Computed values

optB88-vdW//rev-vdW-DF2 gives the dissociation step Al(C5H7O2)* → Al* + C5H7O2* (C5H7O2 = acetylacetonate) on Ru(10-15) (acac: acetylacetonate) (remark: the same calculation in rev-vdW-DF2 missed its lab check; the barrier may be too low, as DFT didn't follow the whole path) an activation barrier from the adsorbed reactant of 1.12 eV.
optB88-vdW//rev-vdW-DF2 gives the splitting of surface-bound CHNH into surface-bound CH and NH on the nitrogen-terminated (10-11) face of the epsilon phase of TaN (remark: the same calculation in rev-vdW-DF2 missed its lab check) an activation barrier from the adsorbed reactant of 1.65 eV.
optB88-vdW//rev-vdW-DF2 predicts that SiHF* → SiF* + H* on Ir(211) (remark: the same calculation in rev-vdW-DF2 missed its lab check; the saddle is mainly another motion than the bond's breaking) has an activation barrier from the adsorbed reactant of 0.12 eV.
rev-vdW-DF2 predicts that SiH4* → SiH3* + H* on Si-terminated C54-TiSi2(111) with 7.3 Cl/nm² preadsorbed (surface cell area 1.36 nm²) (remark: this method missed its lab check on clean surfaces' barriers; the surface itself rearranges; the layer rearranges into a lower form than its reference; the layer has a lower arrangement that the search missed; counts from the reactant's rearranged layer; the top may be too high, as its layer is in a higher form than the reactant's; may include a further rebuilding of the surface) has an activation barrier from the adsorbed reactant of 0.57 eV.
RPBE//rev-vdW-DF2 predicts that the reaction NHNH* → 2 NH* on Mo(110) has an activation barrier from the adsorbed reactant of 0.23 eV and an energy of the transition state relative to the gas-phase reactant of -2.53 eV.
r2SCAN+rVV10//rev-vdW-DF2 predicts that the bond-breaking step CHCHC* → CCHC* + H* on iodine-precovered rhodium (111), 4.0 I nm⁻² (surface cell area 1.01 nm²) (remark: the same calculation in rev-vdW-DF2 missed its lab check on clean surfaces' barriers; the slab's lower magnetic state isn't used) has an activation barrier from the adsorbed reactant of 0.82 eV, a reverse activation barrier from the separately adsorbed products of 0.52 eV and an energy of the transition state less that on the clean surface, both relative to the gas of 0.72 eV.
RPBE//rev-vdW-DF2 predicts that AlH(CH3)2* dissociation into AlH(CH3)* and CH3* on the Al/Ni-terminated NiAl(110) surface has an activation barrier from the adsorbed reactant of 0.53 eV and an energy of the transition state relative to the gas-phase reactant of -0.54 eV.
rev-vdW-DF2 gives the reaction N(CH3)2* → CH3NCH2* + H* on Sc/Si-terminated ScSi(010) (axes c < a < b) (remark: this method missed its lab check) an activation barrier from the adsorbed reactant of 0.97 eV.